Computed values

Formula  Space group  Case  Method  Remark  Result
Hf$_{4}$TaC$_{3}$N$_{2}$  Cm  neutral $\mathrm{Vac_{Hf}}$ (site 2 of 4), simulation box of 30 atoms  r2SCAN meta-GGA  -  mean outward displacement of first-shell atoms from the defect site 0.102 Å; maximum host-atom displacement 0.137 Å
Mg$_{2}$Sc$_{2}$Pd  I4/mmm  -  DFT (PBEsol)  -  density of states within about 0.2 eV of the Fermi energy 0.678 states/eV per atom; Hill shear modulus 34.60 GPa; E$_{VRH}$ 87.15 GPa; elastic constant C$_{11}$ 112.3 GPa; elastic constant C$_{12}$ 33.82 GPa; elastic constant C$_{13}$ 45.14 GPa
TiPdGe  P63mc  (11-20) surface, 6.3 Å film  DFT-LDA  doubtful: it includes the strain energy of another functional's geometry  surface energy γ 2.11 J/m²
Sc$_{5}$SiSe$_{4}$  I4/m  -  PET-MAD-S 1.6 (machine-learned potential)  -  formation energy from the elements -1.68 eV per atom